Relaxed structures from a DFT study of hexafluoroacetylacetone (enol) adsorbed on aminated monoclinic HfO2(001), with 3.8 bridging NH2 and 3.8 bridging OH per nm²

They can include metastable forms and reference structures, such as a clean host or a free molecule. Learned potentials proposed many of the starting structures, and made any amorphous part.

A slab (C5F6H26Hf32N8O66), relaxed in r2SCAN+rVV10 with the first 40 atoms held:
143
Lattice="10.179 0 0 0 10.3684 0 0 0 33" pbc="T T F"
H 4.284 1.05 5.001
H 9.373 1.047 5
H 4.287 6.232 5
H 9.374 6.232 5.001
H 3.098 2.048 5.49
H 8.188 2.046 5.488
H 3.101 7.231 5.486
H 8.187 7.23 5.488
N 3.767 1.36 5.815
N 8.857 1.359 5.814
N 3.769 6.543 5.813
N 8.856 6.543 5.814
O 4.429 3.962 6.258
O 9.518 3.962 6.258
O 4.428 9.146 6.258
O 9.518 9.146 6.258
H 0.518 0.019 6.366
H 5.608 0.019 6.365
H 0.519 5.203 6.365
H 5.607 5.203 6.369
O 1.145 0.739 6.639
O 6.234 0.739 6.64
O 1.146 5.925 6.638
O 6.234 5.923 6.642
Hf 2.993 4.974 7.156
Hf 8.082 4.974 7.157
Hf 2.992 10.159 7.157
Hf 8.082 10.158 7.157
Hf 5.071 2.413 7.383
Hf 10.161 2.412 7.382
Hf 5.071 7.597 7.383
Hf 10.16 7.596 7.383
O 1.775 3.385 7.637
O 6.864 3.384 7.637
O 1.775 8.568 7.637
O 6.864 8.569 7.637
O 3.574 1.24 8.471
O 8.664 1.239 8.471
O 3.574 6.424 8.47
O 8.663 6.423 8.471
O 4.039 3.897 8.77
O 9.129 3.896 8.77
O 4.043 9.082 8.771
O 9.125 9.082 8.781
O 0.777 1.692 9.332
O 5.874 1.691 9.331
O 0.782 6.876 9.327
O 5.868 6.88 9.328
Hf 2.464 2.773 9.65
Hf 7.558 2.775 9.659
Hf 2.466 7.961 9.653
Hf 7.548 7.966 9.661
Hf 4.711 0.216 10.112
Hf 9.782 0.224 10.118
Hf 4.694 5.407 10.103
Hf 9.788 5.406 10.104
O 1.319 4.3 10.361
O 6.413 4.305 10.352
O 1.32 9.491 10.354
O 6.421 9.49 10.384
O 3.134 1.33 11.042
O 3.126 6.516 11.042
O 8.216 6.519 11.042
O 8.207 1.333 11.078
O 3.616 3.839 11.319
O 8.716 3.829 11.319
O 3.632 9.02 11.316
O 8.713 9.03 11.353
O 0.334 0.86 12.021
O 5.434 0.863 12.027
O 0.328 6.043 12.013
O 5.434 6.053 11.998
Hf 7.16 4.967 12.239
Hf 2.046 4.944 12.261
Hf 2.053 10.121 12.257
Hf 7.163 10.142 12.311
Hf 4.258 2.388 12.698
Hf 9.371 2.388 12.741
Hf 4.3 7.584 12.709
Hf 9.381 7.592 12.729
O 0.877 3.464 13.033
O 5.961 3.482 13.004
O 0.917 8.613 12.994
O 6.017 8.631 13.021
O 2.686 1.27 13.592
O 2.72 6.451 13.595
O 7.801 6.468 13.606
O 7.786 1.277 13.706
O 3.176 3.929 13.89
O 8.26 3.958 13.859
O 3.197 9.115 13.867
O 8.322 9.151 13.967
O 4.936 1.826 14.712
O 4.967 6.987 14.732
O 10.062 6.983 14.742
O 10.031 1.831 14.761
Hf 6.708 2.82 14.893
Hf 1.674 2.753 14.997
Hf 1.702 7.906 14.953
Hf 6.777 7.926 14.977
Hf 3.732 0.204 15.198
Hf 3.752 5.384 15.214
Hf 8.846 5.385 15.213
Hf 8.896 0.218 15.374
O 0.557 9.609 15.578
O 5.574 9.591 15.634
O 0.521 4.444 15.705
O 5.626 4.47 15.669
H 1.147 5.162 15.996
H 6.254 5.186 15.977
H 1.144 10.303 15.979
H 6.17 10.315 15.951
O 2.314 1.216 16.115
O 2.318 6.382 16.124
O 7.409 6.375 16.129
O 7.183 1.193 16.157
N 8.068 3.746 16.477
N 2.991 8.976 16.506
N 2.996 3.809 16.551
N 7.997 8.966 16.588
H 8.784 3.086 16.77
H 3.684 8.298 16.8
H 3.657 3.114 16.88
H 8.676 8.284 16.912
H 7.182 1.44 17.13
H 7.564 4.002 17.319
H 2.49 9.25 17.341
H 2.487 4.124 17.368
H 7.465 9.226 17.412
O 9.466 0.899 17.472
O 6.804 1.953 18.547
F 0.489 8.921 18.493
C 9.502 0.602 18.701
F 1.683 0.343 18.779
C 0.533 10.116 19.126
C 7.401 1.625 19.579
C 8.625 0.936 19.72
F 0.591 9.862 20.438
H 8.907 0.658 20.724
F 5.582 2.662 20.719
C 6.712 1.991 20.916
F 6.422 0.877 21.614
F 7.521 2.747 21.68

A slab (C5F6H26Hf32N8O66), relaxed in r2SCAN+rVV10 with the first 40 atoms held:
143
Lattice="10.179 0 0 0 10.3684 0 0 0 33" pbc="T T F"
H 4.284 1.05 5.001
H 9.373 1.047 5
H 4.287 6.232 5
H 9.374 6.232 5.001
H 3.098 2.048 5.49
H 8.188 2.046 5.488
H 3.101 7.231 5.486
H 8.187 7.23 5.488
N 3.767 1.36 5.815
N 8.857 1.359 5.814
N 3.769 6.543 5.813
N 8.856 6.543 5.814
O 4.429 3.962 6.258
O 9.518 3.962 6.258
O 4.428 9.146 6.258
O 9.518 9.146 6.258
H 0.518 0.019 6.366
H 5.608 0.019 6.365
H 0.519 5.203 6.365
H 5.607 5.203 6.369
O 1.145 0.739 6.639
O 6.234 0.739 6.64
O 1.146 5.925 6.638
O 6.234 5.923 6.642
Hf 2.993 4.974 7.156
Hf 8.082 4.974 7.157
Hf 2.992 10.159 7.157
Hf 8.082 10.158 7.157
Hf 5.071 2.413 7.383
Hf 10.161 2.412 7.382
Hf 5.071 7.597 7.383
Hf 10.16 7.596 7.383
O 1.775 3.385 7.637
O 6.864 3.384 7.637
O 1.775 8.568 7.637
O 6.864 8.569 7.637
O 3.574 1.24 8.471
O 8.664 1.239 8.471
O 3.574 6.424 8.47
O 8.663 6.423 8.471
O 4.037 3.896 8.776
O 9.134 3.896 8.767
O 4.032 9.079 8.778
O 9.134 9.08 8.771
O 0.788 1.688 9.331
O 5.868 1.692 9.324
O 0.781 6.879 9.328
O 5.869 6.882 9.325
Hf 7.552 2.777 9.643
Hf 7.557 7.956 9.65
Hf 2.463 2.783 9.667
Hf 2.459 7.967 9.662
Hf 4.69 0.226 10.108
Hf 9.804 0.213 10.111
Hf 4.697 5.412 10.107
Hf 9.795 5.403 10.107
O 6.417 4.321 10.334
O 6.404 9.481 10.349
O 1.332 4.311 10.364
O 1.329 9.48 10.395
O 8.227 1.33 11.034
O 8.227 6.518 11.044
O 3.113 1.341 11.092
O 3.117 6.526 11.06
O 8.71 3.839 11.306
O 3.628 3.853 11.337
O 8.713 9.021 11.321
O 3.621 9.031 11.35
O 0.353 0.861 12.018
O 5.431 0.864 11.972
O 0.349 6.047 12.016
O 5.423 6.059 12.006
Hf 7.134 4.948 12.245
Hf 7.127 10.111 12.245
Hf 2.092 4.979 12.275
Hf 2.078 10.133 12.322
Hf 4.298 2.389 12.728
Hf 9.347 2.378 12.668
Hf 4.265 7.589 12.742
Hf 9.383 7.576 12.713
O 6.002 3.44 12.956
O 0.894 3.459 12.978
O 0.899 8.648 13.041
O 5.975 8.631 13.022
O 7.803 1.247 13.573
O 7.788 6.447 13.601
O 2.71 6.467 13.65
O 2.681 1.285 13.754
O 8.285 3.922 13.875
O 3.183 3.969 13.939
O 8.262 9.096 13.874
O 3.211 9.14 13.957
O 5.06 1.718 14.57
O 10.035 1.796 14.682
O 4.951 6.96 14.745
O 10.025 7 14.736
Hf 6.801 2.703 14.944
Hf 1.586 2.834 14.852
Hf 6.768 7.911 14.949
Hf 1.681 7.928 14.987
Hf 8.831 0.175 15.19
Hf 8.821 5.389 15.206
Hf 3.827 0.296 15.373
Hf 3.774 5.413 15.366
O 5.635 4.348 15.572
O 0.517 4.47 15.597
O 5.612 9.578 15.65
O 0.472 9.568 15.699
H 6.253 5.056 15.882
H 1.139 5.182 15.953
H 1.064 10.281 16.032
H 6.205 10.267 16.043
O 7.444 1.194 16.115
O 7.355 6.366 16.131
O 2.213 6.36 16.152
O 2.002 1.219 16.259
O 2.915 3.61 16.464
N 8.101 3.798 16.536
N 8.045 8.965 16.526
N 2.939 8.997 16.576
H 8.774 3.106 16.844
H 3.692 8.362 16.82
H 8.722 8.287 16.856
O 4.399 1.317 17.096
H 7.538 9.289 17.342
H 7.578 4.063 17.363
H 5.638 6.358 17.379
H 2.45 9.179 17.448
N 4.704 5.958 17.482
C 2.084 1.63 17.588
C 2.693 3.021 17.688
C 3.527 1.725 18.023
H 4.811 5.11 18.029
H 4.122 6.577 18.034
H 1.277 1.322 18.247
F 1.002 4.545 18.331
C 2.1 3.899 18.763
F 2.947 4.849 19.216
F 4.903 0.442 19.439
C 3.952 1.385 19.453
F 1.729 3.172 19.83
F 4.459 2.45 20.106
F 2.941 0.9 20.2

The free adsorbate (C5F6H2O2), relaxed in r2SCAN+rVV10:
15
C5F6H2O2
O 1.535 -0.099 -1.399
C 0.877 -0.755 -0.587
C -0.179 -0.219 0.211
C -0.468 1.105 0.06
O 0.153 1.907 -0.764
C -1.565 1.804 0.842
F -2.177 0.962 1.68
F -2.482 2.307 0.008
F -1.057 2.813 1.558
C 1.233 -2.242 -0.385
F 0.121 -2.991 -0.294
F 1.977 -2.707 -1.377
F 1.914 -2.384 0.766
H -0.732 -0.832 0.903
H 0.849 1.332 -1.221
